Calculations on Cu4 Ge3 Sr1 [P4/mmm, tetragonal] with DFT-r2SCAN yield a formation energy of -0.19 eV per atom.

Calculations on Pb2Hg2SeTe3 [R-3m] with DFT-HSE06 (remark: doubtful: it includes the strain energy of another functional's geometry) yield a formation energy of -0.23 eV per atom.

Calculations on Al1 In3 Sb4 [Pc, monoclinic] with PET-OMat-S (machine-learned potential) yield a formation energy of -0.11 eV per atom.

Calculations on niobium carbide [F-43m, cubic] with DFT (LDA) (remark: doubtful: it includes the strain energy of another functional's geometry) yield a formation energy of 0.06 eV per atom. Measurements on NbC (face-centred cubic, Fm-3m) find a formation enthalpy of -0.7286 eV/atom.

Calculations on Ag2 Ca1 Sn2 [I4/mmm, tetragonal] with r2SCAN-L (remark: doubtful: it includes the strain energy of another functional's geometry) yield a formation energy of -0.24 eV per atom.

Calculations on Pb3Zn2S4Se [R3m] with SCAN (remark: doubtful: it includes the strain energy of another functional's geometry) yield a formation energy of -0.54 eV per atom.

Calculations on selenium disulfide [P6₃/mmc, hexagonal] with HSE06+D3(BJ) (remark: doubtful: it includes the strain energy of another functional's geometry) yield a formation energy of 0.63 eV per atom.

Calculations on Al3 Ba1 Mg1 [I-4m2, tetragonal] with SevenNet-0 (machine-learned potential) yield a formation energy of -0.20 eV per atom.

Calculations on Cu3 W13 [Amm2, orthorhombic] with DFT-PBEsol yield a formation energy of 0.26 eV per atom.

Calculations on Au4 Cu3 Ni2 Sn3 [P3m1, trigonal] with DFT (LDA) (remark: doubtful: it includes the strain energy of another functional's geometry) yield a formation energy of 0.02 eV per atom.

With DFT-PBEsol, we obtain for Ag5 Ti2 [I4/mmm, tetragonal] a formation energy of -0.04 eV per atom.

Calculations on Co8 Nb3 Ti1 [P3m1, trigonal] with WC (remark: doubtful: it includes the strain energy of another functional's geometry) yield a formation energy of -0.24 eV per atom.

Calculations on Pd3SeS3Te2 [P3m1] with vdW-DF3-opt2 (remark: doubtful: it includes the strain energy of another functional's geometry) yield a formation energy of -0.30 eV per atom.

Calculations on ZrMo6P4 [P-6m2] with DFT-r2SCAN yield a formation energy of -0.61 eV per atom.

With DFT-PBEsol, we obtain for barium titanium selenide [P3m1, trigonal] a formation energy of -1.24 eV per atom.

With PET-OMAD-S (machine-learned potential), we obtain for Cd5 Mg1 Te7 Zn1 [R3m, rhombohedral] a formation energy of -0.44 eV per atom.

With MACE-MPA-0 (machine-learned potential), we obtain for Na4CuCl5 [R3m] a formation energy of -1.55 eV per atom.

With DFT-r2SCAN, we obtain for Sn4SSe3 [P4/mmm] (remark: doubtful: it includes the strain energy of another functional's geometry) a formation energy of -0.41 eV per atom.

Calculations on LaZnAl2Ga [I4mm] with PET-OMAD-S (machine-learned potential) yield a formation energy of -0.44 eV per atom.

With DFT-PBEsol, we obtain for CaAu5Pb2 [Immm] a formation energy of -0.24 eV per atom.

Calculations on Br6 Ga1 Y1 [Fm-3m, cubic] with LAK yield a formation energy of -1.45 eV per atom.

Calculations on Ge4SSe6Te [P3m1] with rVV10 yield a formation energy of -0.08 eV per atom.

Calculations on Pt2S2SeTe [P1] (P1 order with 58% unlike pairs) with DFT (LDA) (remark: doubtful: it includes the strain energy of another functional's geometry) yield a formation energy of -0.39 eV per atom.

With MACE-MPA-0 (machine-learned potential), we obtain for Ge5 Si1 [P2₁/m, monoclinic] a formation energy of 0.01 eV per atom.

With SevenNet-0 (machine-learned potential), we obtain for Fe1 Li1 Se2 [I4₁/amd, tetragonal] a formation energy of -0.54 eV per atom.

With DFT-PBEsol, we obtain for CaSc2CSn [P4/mmm] a formation energy of -0.63 eV per atom.

With WC, we obtain for MgZr2Mo [P4/mmm] (remark: doubtful: it includes the strain energy of another functional's geometry) a formation energy of -0.01 eV per atom.

Calculations on SnGe2SeTe2 [I4/mmm] with PET-OMat-S (machine-learned potential) yield a formation energy of -0.19 eV per atom.

With rev-vdW-DF2, we obtain for WPt3Se8 [C2/m] a formation energy of -0.27 eV per atom.

With DFT-PBEsol, we obtain for Hf1 In1 Sn1 [Cmcm, orthorhombic] a formation energy of -0.27 eV per atom.

With DFT-PBEsol, we obtain for Ga1 Ni3 [I4/mmm, tetragonal] a formation energy of -0.30 eV per atom.

With RPA@r2SCAN, we obtain for H8N2ClF [F-43m] a formation energy of -0.67 eV per atom.